Calculated properties

* low-density non-crystalline InGaZnO<sub>4</sub> (mass density 4.75 g/cm³), In atom (bonded to 5 O; 3.22 Å from the defect) at interstitial H (charge +1; as a hydroxyl; nearest metals In at 2.7 Å, In at 2.8 Å, Zn at 2.9 Å, In at 3.2 Å and In at 3.6 Å): HSE06 on r2SCAN geometries (remark: such values missed their lab check, which had only other elements; a learned potential made the glass; includes a lasting rearrangement of the glass) indium-115 quadrupolar coupling C_Q 359 MHz